MACE-MPA-0 (machine-learned potential) gives HfZr2S6 [P-3m1, No. 164] an average volume per atom of 18 A^3/atom. DFT-HSE06 gives ordered Ba0.5Ca1.5Ge [Pmc21, No. 26] an average volume per atom of 31 A^3/atom. MACE-MPA-0 (machine-learned potential) gives In5NP2Sb2 [Cm, No. 8] an average volume per atom of 28 A^3/atom. DFT-PBEsol predicts that WRuNi2Si5 [C2, No. 5] has an average volume per atom of 14 A^3/atom. DFT-r2SCAN gives ordered Sc0.5In0.25Al0.25N [P4mm, No. 99] an average volume per atom of 11 A^3/atom. DFT-HSE06 predicts that Au4Li3 [Immm, No. 71] has an average volume per atom of 16 A^3/atom. HSE12 gives Yb3Ag2HgGe3 [Amm2] an average volume per atom of 22 A^3/atom. DFT-r2SCAN predicts that ordered K2PtTe0.5Se1.5 [Cm, No. 8] has an average volume per atom of 29 A^3/atom.